DFT results

We ran r²SCAN on Ti4AlGe6Si (I-4m2) and found that its imaginary part of the interband dielectric function at 0.5 eV is 34, its imaginary part of the interband dielectric function at 0.75 eV is 41, its imaginary part of the interband dielectric function at 1 eV is 39, its imaginary part of the interband dielectric function at 1.25 eV is 29, its imaginary part of the interband dielectric function at 1.5 eV is 28 and its imaginary part of the interband dielectric function at 2 eV is 26.

When CaTiSn(PO4)3 (R3c) is calculated with r2SCAN+U, the magnitude of the Ti spin magnetic moment with spin-orbit coupling is 0.71 μ_B and the net spin moment μ_S from a spin-orbit calculation is 1.00 μB per formula unit.